Calculated properties

neodymium-doped HfO₂, monoclinic P21/c polymorph, 18.8% cation-site substitution, 4.69% of O sites vacant as compensation, zero external stress, random alloy modelled by one Hf₂₆Nd₆O₆₁ SQS by DFT-HSE06 (remark: not checked against measurements) -> tr(ε∞)/3 4.15
tetragonal (P42/nmc) Hf0.5Zr0.5O2 with Bi on 18.8% of the cation sites and compensating vacancies on 4.69% of the O sites, stress-free, one quasi-random Hf13Zr13Bi6O61 cell by r2SCAN+rVV10 (remark: not checked against measurements; the tetragonal cell is distorted, and is tetragonal only on average) -> tr(ε∞)/3 5.20